[r2SCAN+D3(BJ)+SOC] tetragonal Zr4RhGa intermetallic [I422, No. 97]: density of states within about 0.2 eV of the Fermi level = 0.781 states/eV per atom
[PBEsol] orthorhombic Y2PdCuAl4 intermetallic [Amm2, No. 38], (010) face, 6.4 Å thick layer: work function = 4.05 eV
[HSE06] trigonal Co3AgCu2 intermetallic [P3m1, No. 156], (11-20) face, 7.7 Å thick layer: density of states within about 0.2 eV of the Fermi level = 0.252 states/eV per atom, spin polarisation near the Fermi level = -3.42 %
[r2SCAN+SOC] GaAl6P3As4 [P-1], neutral Al vacancy (next to 3 As and 3 P), 28-atom cell: density of states within about 0.4 eV of the Fermi level = 0.391 states/eV per atom
[r²SCAN] tetragonal yttrium zirconium nitride (YZrN2) [P4/mmm, No. 123]: calculated band gap = 0.00 eV
[HSE06] rhombohedral indium gallium phosphide (InGaP2) [R-3m, No. 166], In-site Hg, 1-in-8 replacement: calculated widest gap near the Fermi level = 0.305 eV, calculated gap between filled and empty levels = 0.000 eV [expt.: undoped Ga0.5In0.5P (alloy, F-43m): band gap 1.9 eV (298 K, direct, random alloy (disordered Ga/In))]
[HSE06] orthorhombic strontium lead fluoride (SrPb2F6) [Immm, No. 71], (110) face, 10.1 Å thick layer: calculated smallest direct gap = 5.936 eV
[HSE06] Sr2Sb2Te [I4/mmm], (101) surface, 8.3 Å film: calculated band gap = 0.58 eV
[PBEsol] TaSn2S4Se2, two-dimensional crystal: density of states within about 0.4 eV of the Fermi level = 0.271 states/eV per atom
[PBEsol] tetragonal UCuPO [P4/nmm, No. 129], Cu-site Ni, 1-in-8 replacement: lattice constant a = 3.698 Å, lattice constant c = 8.098 Å, mean distance from the doped site to its 8 nearest neighbours = 2.454 Å, change in volume per atom = -0.671 %
[HSEsol] CaNiPN [P4/nmm], (100) surface, 5.4 Å film: work function = 3.23 eV
[HISS] La5GaSe4 [I4/m], (100) surface, 9.6 Å film: work function = 2.50 eV
[PET-OMat-S (machine-learned potential)] trigonal Ag3ZnAl6 intermetallic [P-3m1, No. 164], neutral antisite Al on the Ag sublattice (site 2 of 2), 40-atom host supercell, chemical potentials taken from the elemental phases: formation energy = 0.49 eV
[HSE06] A15 Mo3Ir, Ir-site Pb, 1-in-8 replacement: density of states within about 0.4 eV of the Fermi level = 0.812 states/eV per atom
[LDA] tetragonal Cs2KMoBrCl5 [I4mm, No. 107]: volume = 28.6 Å³/atom
[vdW-DF3-opt1] HfTe3 [P21/m]: density of states within about 0.4 eV of the Fermi level = 0.321 states/eV per atom
[PBEsol] monoclinic Al3GaS4Se2 [Cm, No. 8]: volume = 24.1 Å³/atom
[r²SCAN] hexagonal Ag2V3S6Se [P-62m, No. 189], (10-10) face, 4.7 Å thick layer: density of states within about 0.2 eV of the Fermi level = 0.547 states/eV per atom
[PBEsol] Nb5PdSe8 [Pm], middle pair: density of states within about 0.4 eV of the Fermi level = 0.421 states/eV per atom, interaction energy of the pair (negative for attraction) = 0.133 eV
[r2SCAN+rVV10] In4Ga2PAs5 [C2], Ti substituting for In (next to 3 As and 1 P), 1 in 12: net spin moment of the cell = 1 μB, largest spin moment on one atom = 0.812 μB
[r²SCAN] orthorhombic AgCNTe [Pnnm, No. 58]: hole mass (harmonic mean over directions) = 0.477 m_e
[HSE06] monoclinic molybdenum nickel boride (MoNiB2) [P21/m, No. 11], (110) face, 11.6 Å thick layer: work function = 4.88 eV
[r²SCAN] tetragonal Ta4Cr intermetallic [I4/m, No. 87], (100) face, 3.6 Å thick layer: magnetic moment = 0.71 μB/atom
[PBEsol] Mg2Sc3Ni3 [P63/mcm], Co substituting for Ni, 1 in 12: density of states within about 0.4 eV of the Fermi level = 0.803 states/eV per atom